DFT results

α-cristobalite SiO2(101) with 4.9 single silanols per nm², reaction O-SiH(NMe2)2* + H2O + H2O → O-SiH(NMe2)(OH)* + HNMe2 + H2O (co-reactant's ligand exchange; following O-H* + SiH(NMe2)3 → O-SiH(NMe2)2* + HNMe2; the grafted Si is bonded to one O of the surface), 1.63 nm² cell; r2SCAN+rVV10 (remark: not checked against measurements); E_coads of both molecules before reaction, negative = bound: -1.37 eV; net reaction energy including product desorption, from separated reactants to separated products: -0.17 eV; energy of reaction from isolated reactants to isolated products, at the best site identified: -0.52 eV; energy of the adsorbed products relative to the separated reactants, before desorption: -1.18 eV; total desorption energy of the two gaseous products: 1.01 eV
Si(111), with one H on each top Si atom, etch step (*Si)3SiH + HF(g) + H2O(g) → (*Si)2SiHF + *SiH + H2O(g) (HF breaking the Si-Si back bond, with H2O as the proton's relay), 1.15 nm² cell; r2SCAN+rVV10 (remark: not checked against measurements); total adsorption energy of both molecules before reaction, negative if bound: -0.68 eV; reaction energy ΔE = E(separated products) − E(separated reactants): -0.32 eV; ΔE from separated reactants to adsorbed products, prior to desorption: -0.52 eV; product desorption energy: 0.20 eV